Computed values

Within PBEsol, YSc3InN5 (R3m) is found to have a lattice parameter a of 3.258 Å, a unit cell dimension c of 39.41 Å, a density of 5.620 g cm⁻³, a mean distance to the closest neighbouring atom of 2.276 Å, a smallest first-neighbour distance of nitrogen of 2.236 Å and a distance from N to its farthest first-shell neighbor of 2.360 Å. HfZrNb2O8 (P2/m) (+3% uniaxial strain along [010]) was studied in PBE, where its lattice parameter a equals 6.126 Å, its unit-cell edge length b equals 3.675 Å, its unit cell dimension c equals 6.144 Å, its density equals 7.466 g cm⁻³, its mean distance to the closest neighbouring atom equals 2.157 Å and its smallest first-neighbour distance of niobium equals 2.150 Å. AgBiO2 (#99) (at 3 GPa) was studied in PBEsol, where its lattice parameter a equals 4.026 Å, its density equals 10.17 g cm⁻³, its mean distance to the closest neighbouring atom equals 2.273 Å, its smallest first-neighbour distance of silver equals 2.306 Å, its distance from Ag to its farthest first-shell neighbor equals 2.306 Å and its (V − V_0)/V_0 equals -4.548 %. Mo2Re2S5Se3 (#6) (-0.8% uniaxial strain along [010]) was studied in PBE+D3(BJ), where its lattice parameter a equals 5.532 Å, its unit-cell edge length b equals 3.126 Å, its unit cell dimension c equals 12.36 Å, its density equals 7.470 g cm⁻³, its mean distance to the closest neighbouring atom equals 2.422 Å and its smallest first-neighbour distance of molybdenum equals 2.390 Å.